DFT results

At the PBE0-D3(BJ) level, the gas-phase reaction NbEt5 + H2O → NbEt4(OH) + C2H6 (remark: not checked against measurements) shows a molar enthalpy of reaction, Δ_rH_m, at 298 K of -156.8 kJ mol⁻¹ and a molar reaction entropy Δ_rS_m at 298 K and 1 bar of 34 J/(mol K).

At the RPBE//r2SCAN+rVV10 level, the reaction Al* + F* + C2H6(g) → Al(C2H5)* + HF(g) at the added Al atom (originally bonded to 5 F) on α-AlF3(01-12) decorated with a single added AlF3 unit (1.92 nm^2 surface supercell) (remark: not checked against measurements) shows a ligand uptake energy (negative = exothermic) of 1.84 eV.

At the HSE06 on r2SCAN geometries level, an In atom (bonded to 6 O; 2.68 Å from the defect) at interstitial H (charge +1; as a hydroxyl; nearest metals In at 2.6 Å, In at 2.7 Å, In at 2.7 Å, Zn at 2.7 Å and Zn at 3.6 Å) in low-density amorphous structure of InGaZnO4 at 5.24 grams per cubic centimetre (remark: such values missed their lab check, which had only other elements; a learned potential made the glass) shows a QCC C_Q for In-115 of -50 MHz.

At the ωB97M-V//ωB97X-D3(BJ) level, anion dissociation (SnClBr3⁻ → SnBr3 + Cl⁻, gas phase) (remark: not checked against measurements) shows a fragmentation energy at 0 K of 2.46 eV.